First-principles data

[TASK] Na2PdNiO4 in P2/m: mean density of states in a window of roughly ±0.4 eV centred on E_F = 0.207 states/eV per atom, DOS spin polarization near E_F = -7.05 %, largest local spin magnetic moment μ_spin = 1.665 μ_B
[r2SCAN+rVV10] strontium tin iodide (Sr2SnI6) in C2/m, No. 12, isolated sheet, 2 layers: orientationally averaged effective hole mass (harmonic average) = 1.184 m0
[PBEsol] L10 FeNi(110) surface in P4/mmm, No. 123, 10.5 Å film: mean density of states in a window of roughly ±0.2 eV centred on E_F = 0.933 states/eV per atom, largest local spin magnetic moment μ_spin = 2.886 μ_B
[PBEsol] intermetallic TiIr2Ga in P4/mmm, No. 123, gallium-site tin, 1 in 8: mean density of states in a window of roughly ±0.4 eV centred on E_F = 0.584 states/eV per atom
[SOGGA] tantalum tungsten selenide (TaW3Se8) in Imm2, No. 44, neutral tungsten-on-selenium antisite defect (site 1 of 4), 24-atom cell, from the pure elements (remark: doubtful: it includes the strain energy of another functional's geometry): ΔE_f = 4.96 eV
[r2SCAN] gallium aluminum arsenide (Ga7AlAs8) in Cmm2, No. 35: lattice parameter a = 8.014 angstrom, length of lattice vector b = 16.04 angstrom, c = 5.666 angstrom
[PBEsol] PtNi2Ga in I-4m2: Debye temperature from elastic wave velocities = 333.0 K
[PBEsol] potassium sodium cadmium antimonide (KNaCd2Sb2) in P-3m1, No. 164, (11-20) face, 4.8 Å film: surface energy σ = 0.36 J m⁻²
[PBEsol] intermetallic Pd9CuBi2 in P4/mmm, No. 123: lattice parameter a = 4.005 angstrom, c = 11.82 angstrom
[HSE06] indium gallium antimonide (InGa2Sb3) in Cmc2_1, No. 36, (110) face, 13.0 Å film: mean nearest-neighbour (NN) spacing = 2.664 angstrom, extent of the slab's atomic coordinates along the surface normal = 12.45 angstrom, min. internuclear distance = 2.585 angstrom
[PBEsol] intermetallic Ta3Ti2Ru7 in P-3m1, No. 164 (remark: doubtful: the cell and its end members may not have kept one structure): enthalpy of mixing ΔH_mix from the P-3m1 end members Ti5Ru7 and Ta5Ru7 = 18.95 meV per atom
[HSE06] CsRbAuCl in R3m, (11-20) surface, 7.2 Å film: calculated direct band gap = 3.136 eV
[PBEsol] intermetallic VMnFeCo(110) surface in F-43m, No. 216, 8.0 Å film (remark: doubtful): net spin moment = 1.16 μ_B/atom
[r2SCAN] intermetallic ScCo4Al8 in Immm, No. 71: lattice parameter a = 5.024 angstrom, length of lattice vector b = 8.380 angstrom, c = 8.381 angstrom
[HSE06+D3(BJ)] zirconium tin selenide (ZrSnSe4) in Pmn2_1, No. 31, isolated sheet, 3 layers (remark: doubtful): electron affinity χ = 5.99 eV
[SevenNet-l3i5 (machine-learned potential)] Rh4Co in C2/m, (100) surface, 11.4 Å film: surface energy σ = 2.04 J m⁻²
[r2SCAN+SOC] hafnium titanium carbide (Hf5Ti3C8) in P1, No. 1, neutral titanium-on-hafnium antisite defect (site 3 of 5), 48-atom cell, from the pure elements (remark: doubtful: it includes the strain energy of another functional's geometry): ΔE_f = 0.37 eV
[r2SCAN] In4SbSe3 in I4/mmm, No. 139: volume per atom = 25.8 Å³/atom
[BEEF-vdW] plutonium telluride (PuTe2) in P4/nmm, No. 129, (101) face, 7.8 Å film: net spin moment = 1.67 μ_B/atom
[HSE06] HHoO(110) surface in F-43m, No. 216, 3.7 Å film: largest local spin magnetic moment μ_spin = 3.945 μ_B
[HSE06] palladium tin telluride (Pd6SnTe2) in P-62m, No. 189 (remark: doubtful: it includes the strain energy of another functional's geometry): enthalpy of formation = -0.52 eV atom⁻¹
[HSE06] calcium palladium nickel boride (CaPdNi3B) in P6/mmm, No. 191, boron-site carbon, 1 in 6: mean density of states in a window of roughly ±0.4 eV centred on E_F = 0.271 states/eV per atom
[HSE06] intermetallic Nb5Cu in P4/mmm, No. 123: mean density of states in a window of roughly ±0.2 eV centred on E_F = 0.807 states/eV per atom
[PBEsol] LiGaAs2O7 in C2, neutral O vacancy (site 1 of 4), 33-atom cell, from the pure elements: ΔE_f = 2.54 eV
[PBEsol] Pt in I4/mmm, Y substituting for Pt, 1 in 36: substitution energy E_sub = -3.41 eV
[SOGGA] rubidium scandium selenide (RbSc5Se8) in C2/m, No. 12 (remark: doubtful: it includes the strain energy of another functional's geometry): enthalpy of formation = -1.65 eV atom⁻¹
[HSE06+D3(BJ)] BiIn3Te6 in P21/m (remark: doubtful: it includes the strain energy of another functional's geometry): enthalpy of formation = -0.27 eV atom⁻¹
[HSE06] intermetallic Co3PdNi2(11-20) surface in P-6m2, No. 187, 7.6 Å film (remark: doubtful: the run may have ended in a false, metastable or unconverged electronic or spin state): largest local spin magnetic moment μ_spin = 2.306 μ_B
[HSE06] intermetallic Mg3Y2Au4(10-10) surface in P-3m1, No. 164, 16.4 Å film (remark: doubtful: the cells may differ in a second way, such as a distortion that only some of them made, so their differences needn't come from the stated change): mean density of states in a window of roughly ±0.2 eV centred on E_F = 0.436 states/eV per atom
[HSE06] intermetallic YInBi2(110) surface in P4/mmm, No. 123, 5.9 Å film (remark: doubtful): vacuum work function = 4.08 eV
[N12] strontium tin telluride (SrSn2Te3) in Pmc2_1, No. 26, tin-site bismuth (6-fold site), 1 in 8 (remark: doubtful: it includes the strain energy of another functional's geometry): substitution energy E_sub = 0.77 eV
[optB88-vdW] intermetallic MgIr2Sn2, film with its surfaces parallel to the (10-10) planes, about 12 Å thick (on the ordered crystal's own axes): vacuum work function = 4.82 eV